Calculations on Pt6SnSr2 (C2/m) with DFT (PBEsol) yield a D(E) averaged from about 0.2 eV below to about 0.2 eV above EF of 0.398 states/eV per atom.